Task: estimate the BEEF-vdW result for tetragonal Fe5Pt4Ni (space group P4/mmm, #123) (-0.75% strain applied along the [001] axis).
Answer: density of states N(E) averaged over approximately EF ± 0.2 eV 0.685 states/eV per atom, DOS spin polarization near EF -47.20 % and largest on-site spin moment 2.858 Bohr magnetons

Task: estimate the r²SCAN result for Cr3Si-type V3Ge.
Answer: density of states N(E) averaged over approximately EF ± 0.2 eV 1.407 states/eV per atom

Task: estimate the LDA result for CrMnO2F2 (space group Cmmm).
Answer: density of states N(E) averaged over approximately EF ± 0.2 eV 0.313 states/eV per atom, DOS spin polarization near EF 100 % and largest on-site spin moment 4.048 Bohr magnetons

Task: estimate the PBEsol result for rhombohedral Ta3W4 (space group R3m, #160).
Answer: density of states N(E) averaged over approximately EF ± 0.2 eV 0.562 states/eV per atom

Q: What does PBEsol give for monoclinic Hf3Zr2N5 (space group C2/m, #12)?
A: The density of states N(E) averaged over approximately EF ± 0.2 eV is 0.316 states/eV per atom.

Task: estimate the HSE12s result for Ca2LiGe3Al4 (space group P-4m2).
Answer: density of states N(E) averaged over approximately EF ± 0.2 eV 0.333 states/eV per atom

Q: What does MS-B86bl give for cubic NiIn4 (space group Im-3m, #229) (remark: doubtful)?
A: The density of states N(E) averaged over approximately EF ± 0.2 eV is 0.532 states/eV per atom.

Task: estimate the HSE06 result for tetragonal FeRh2Ga3 (space group P4/mmm, #123).
Answer: density of states N(E) averaged over approximately EF ± 0.2 eV 0.180 states/eV per atom, arithmetic mean of the Voigt and Reuss shear moduli 104.9 GPa, E_VRH 270.1 GPa, elastic constant C11 347.9 GPa, elastic constant C12 142.6 GPa and elastic constant C13 140.9 GPa

Task: estimate the HLE17 result for TiMoPd4 (space group C2/m).
Answer: density of states N(E) averaged over approximately EF ± 0.2 eV 0.698 states/eV per atom

Q: What does LDA give for NbSnS2Se2 (space group R3m) (at 3 GPa)?
A: The density of states N(E) averaged over approximately EF ± 0.2 eV is 0.668 states/eV per atom.

Task: estimate the LDA result for TiIr (space group P4/mmm) (-2.4% uniaxial strain along [001]).
Answer: density of states N(E) averaged over approximately EF ± 0.2 eV 1.010 states/eV per atom and average band velocity magnitude at EF 4.104 10⁵ m/s

Q: What does r²SCAN give for NpOSe (space group P4/nmm) (+1.6% uniaxial strain along [100]) (remark: doubtful: the cells may be in different spin or electronic states, so their differences needn't come from the stated change)?
A: The density of states N(E) averaged over approximately EF ± 0.2 eV is 0.880 states/eV per atom, the DOS spin polarization near EF is 98.55 % and the largest on-site spin moment is 3.186 Bohr magnetons.

Task: estimate the r²SCAN result for trigonal IrAgCuAl5 (space group P3m1, #156).
Answer: density of states N(E) averaged over approximately EF ± 0.2 eV 0.299 states/eV per atom

Q: What does WC give for monoclinic RhCuAl4 (space group C2/m, #12)?
A: The density of states N(E) averaged over approximately EF ± 0.2 eV is 0.304 states/eV per atom.

Task: estimate the r²SCAN result for hexagonal AgZn5 (space group P-62m, #189).
Answer: density of states N(E) averaged over approximately EF ± 0.2 eV 0.147 states/eV per atom, arithmetic mean of the Voigt and Reuss shear moduli 55.60 GPa, E_VRH 140.8 GPa, elastic constant C11 163.5 GPa, elastic constant C13 73.93 GPa and elastic constant C33 181.5 GPa

Q: What does SCAN give for cubic AuRh7 (space group Fm-3m, #225)?
A: The density of states N(E) averaged over approximately EF ± 0.2 eV is 1.570 states/eV per atom.

Task: estimate the PBEsol result for Pd8CuAg (space group P4/m).
Answer: density of states N(E) averaged over approximately EF ± 0.2 eV 1.657 states/eV per atom

Q: What does LDA give for cubic HfFe5 (space group F-43m, #216) (-2% biaxial strain parallel to (001))?
A: The density of states N(E) averaged over approximately EF ± 0.2 eV is 1.234 states/eV per atom, the DOS spin polarization near EF is -31.58 %, the largest on-site spin moment is 2.647 Bohr magnetons, the E_MCA (positive: easy axis, negative: easy plane) is 0.013 meV atom⁻¹, the Ku is 0.183 MJ/m³ and the mL (most magnetic element) is 0.070 Bohr magnetons.

Q: What does vdW-DF3-opt1 give for trigonal Sc2Se (space group P-3m1, #164)?
A: The density of states N(E) averaged over approximately EF ± 0.2 eV is 1.013 states/eV per atom.

Task: estimate the HISS+SOC result for hexagonal Hf3Ti3CoSeS (space group P-6, #174) (+1.6% biaxial strain parallel to (0001)).
Answer: density of states N(E) averaged over approximately EF ± 0.2 eV 0.384 states/eV per atom

Q: What does PBEsol give for tetragonal PbHgSe2 (space group P4/mmm, #123)?
A: The density of states N(E) averaged over approximately EF ± 0.2 eV is 0.319 states/eV per atom.

Q: What does PBEsol give for tetragonal MgCdTe2 (space group P4/mmm, #123)?
A: The density of states N(E) averaged over approximately EF ± 0.2 eV is 0.332 states/eV per atom, the average band velocity magnitude at EF is 4.144 10⁵ m/s, the arithmetic mean of the Voigt and Reuss shear moduli is 25.17 GPa, the E_VRH is 65.31 GPa, the elastic constant C11 is 84.61 GPa and the elastic constant C12 is 44.46 GPa.

Q: What does HSE03 give for rhombohedral Hf2TaMn3 (space group R-3m, #166)?
A: The density of states N(E) averaged over approximately EF ± 0.2 eV is 0.712 states/eV per atom, the DOS spin polarization near EF is -15.78 % and the largest on-site spin moment is 3.845 Bohr magnetons.

Task: estimate the HSE06 result for Ta2VSiC4 (space group P3m1).
Answer: density of states N(E) averaged over approximately EF ± 0.2 eV 0.373 states/eV per atom

Q: What does MS2 give for CdMgSTe (space group I-4m2) (at 6 GPa) (remark: doubtful: the average over energy may be far from the value at the Fermi level itself, and can even change the other way)?
A: The density of states N(E) averaged over approximately EF ± 0.2 eV is 0.068 states/eV per atom.

Task: estimate the LDA result for trigonal Ti3S3Se2Te (space group P3m1, #156) (at the lattice parameters of Mo3S3Se2Te).
Answer: density of states N(E) averaged over approximately EF ± 0.2 eV 0.777 states/eV per atom

Task: estimate the TASK result for rhombohedral V3Al2C2N3 (space group R3m, #160) (-3% biaxial strain parallel to (10-10)).
Answer: density of states N(E) averaged over approximately EF ± 0.2 eV 0.344 states/eV per atom

Task: estimate the PBEsol result for monoclinic PdPtCu2O4 (space group P2/m, #10) (ε = -3% along [001], all other strain components zero).
Answer: density of states N(E) averaged over approximately EF ± 0.2 eV 0.703 states/eV per atom and σ_uniaxial (tensile > 0) -16.36 GPa

Q: What does SOGGA give for tetragonal Nb5Mo3 (space group P4/mmm, #123)?
A: The density of states N(E) averaged over approximately EF ± 0.2 eV is 0.777 states/eV per atom.

Task: estimate the WC result for trigonal PtCu5Al4 (space group P3m1, #156) (-3.6% biaxial strain parallel to (0001)) (remark: doubtful).
Answer: density of states N(E) averaged over approximately EF ± 0.2 eV 0.297 states/eV per atom

Q: What does WC give for monoclinic HfTiMo2N2 (space group Pm, #6)?
A: The density of states N(E) averaged over approximately EF ± 0.2 eV is 0.453 states/eV per atom.

Q: What does LDA give for Zr3SSe3Te2 (space group P3m1)?
A: The density of states N(E) averaged over approximately EF ± 0.2 eV is 0.230 states/eV per atom.